Simulation summary

| Crystal | Symmetry | System | Method | Remark | Eem for hole capture at q = +4 (vertical, if radiative) [eV] | Vertical optical ionization energy, hole to the valence band, initial charge state +5 [eV] |
|---|---|---|---|---|---|---|
| monoclinic HfO2 | P21/c | As on O's site, on the O site with 4 Hf neighbours at a mean 2.20 Å, net spin 0 μB at charge +5 and 1 μB at charge +4, in a metastable form at charge +5 | DD-r2SCAN | it has rearranged away from the named sites; one charge is never the lowest (negative U); an unsure charge correction; the host also self-traps holes; such values missed their lab check | 0.23 | 4.85 |